## W-Pt compound WPt (Pmma)
EAM (force field) results
remark: without LO-TO splitting
highest phonon wavenumber at q = 0 (without LO–TO splitting): 150 cm^-1

## nickel tungsten boride NiW3B4 (Cm), +5.4% shear strain between [100] and [010]
MACE-MPA-0 (machine-learned potential) results
remark: without LO-TO splitting
highest phonon wavenumber at q = 0 (without LO–TO splitting): 586 cm^-1

## full-Heusler TiRu2Ge, +3.6% shear strain between [110] and [001]
HSE06 hybrid DFT results
remark: without LO-TO splitting
highest phonon wavenumber at q = 0 (without LO–TO splitting): 276 cm^-1

## Mg3ZnS2Te2 (Pmm2)
GGA-PBEsol results
remark: without LO-TO splitting
highest phonon wavenumber at q = 0 (without LO–TO splitting): 342 cm^-1

## SnSi6C (P3m1)
r2SCAN meta-GGA results
remark: without LO-TO splitting
highest phonon wavenumber at q = 0 (without LO–TO splitting): 599 cm^-1

## Co-Rh compound CoRh7 (Fm-3m)
HSE06 hybrid DFT results
remark: not the ground state; without LO-TO splitting
highest phonon wavenumber at q = 0 (without LO–TO splitting): 252 cm^-1

## ordered Cd0.125Hg0.5Zn0.375Se (R3m)
Stillinger-Weber (force field) results
remark: without LO-TO splitting
highest phonon wavenumber at q = 0 (without LO–TO splitting): 318 cm^-1

## ordered AlP0.5As0.25Sb0.25 (Pmm2), at 2 GPa
r2SCAN meta-GGA results
remark: without LO-TO splitting
highest phonon wavenumber at q = 0 (without LO–TO splitting): 418 cm^-1

## scandium aluminum oxide ScAlO3 (P21/m)
GGA-PBEsol results
remark: without LO-TO splitting
highest phonon wavenumber at q = 0 (without LO–TO splitting): 796 cm^-1

## ordered GeS0.375Se0.5Te0.125 (R3m)
GGA-PBEsol results
remark: doubtful: it relaxed to a cell whose proportions differ from the given one's by over 8%; without LO-TO splitting
highest phonon wavenumber at q = 0 (without LO–TO splitting): 247 cm^-1

## Sr-Pt-Al compound Sr2PtAl (R3m), -2% uniaxial strain along [11-20]
MACE-MPA-0 (machine-learned potential) results
remark: without LO-TO splitting
highest phonon wavenumber at q = 0 (without LO–TO splitting): 277 cm^-1

## Sc3BiSeTe5 (Cm), +2% biaxial strain in the (100) plane
r²SCAN+rVV10 results
remark: without LO-TO splitting
highest phonon wavenumber at q = 0 (without LO–TO splitting): 250 cm^-1

## wurtzite BeO (P63mc), +2% biaxial strain in the (10-10) plane, other dimensions held
DFT-LDA results
remark: without LO-TO splitting
highest phonon wavenumber at q = 0 (without LO–TO splitting): 867 cm^-1
experiment: unstrained BeO (bromellite, P63mc): highest zone-centre phonon 1097 cm⁻¹ (Raman)

## NbAg4 (I4/m), on the lattice of NbPd4
MACE-MPA-0 (machine-learned potential) results
remark: without LO-TO splitting
highest phonon wavenumber at q = 0 (without LO–TO splitting): 229 cm^-1

## LiBaP (P-6m2)
GGA-PBEsol results
remark: without LO-TO splitting
highest phonon wavenumber at q = 0 (without LO–TO splitting): 388 cm^-1

## ZrTaSnSe6 (P3m1)
r²SCAN+rVV10 results
remark: without LO-TO splitting
highest phonon wavenumber at q = 0 (without LO–TO splitting): 275 cm^-1

## Hg4Zn3Se2Te5 (R3m), +0.8% biaxial strain in the (11-20) plane
r2SCAN meta-GGA results
remark: without LO-TO splitting
highest phonon wavenumber at q = 0 (without LO–TO splitting): 210 cm^-1

## CaAg2P (Cm)
HSE06 hybrid DFT results
remark: without LO-TO splitting
highest phonon wavenumber at q = 0 (without LO–TO splitting): 330 cm^-1

## Cs2POF5 (I4mm)
GGA-PBEsol results
remark: without LO-TO splitting
highest phonon wavenumber at q = 0 (without LO–TO splitting): 1030 cm^-1

## D022 TaAl3 (I4/mmm), +1.5% shear strain between [100] and [001]
GGA-PBEsol results
remark: without LO-TO splitting
highest phonon wavenumber at q = 0 (without LO–TO splitting): 360 cm^-1

## GeTe2 (Fdd2)
PET-OMat-S+D3(BJ) (machine-learned potential) results
remark: without LO-TO splitting
highest phonon wavenumber at q = 0 (without LO–TO splitting): 248 cm^-1

## ordered Mg0.5Hg0.5SnAs2 (I-4)
r2SCAN meta-GGA results
remark: without LO-TO splitting
highest phonon wavenumber at q = 0 (without LO–TO splitting): 287 cm^-1

## beryllium cadmium oxide BeCd2O3 (Imm2)
HSE06 hybrid DFT results
remark: without LO-TO splitting
highest phonon wavenumber at q = 0 (without LO–TO splitting): 767 cm^-1

## nickel tin germanide NiSnGe (F-43m)
optB88-vdW results
remark: without LO-TO splitting
highest phonon wavenumber at q = 0 (without LO–TO splitting): 170 cm^-1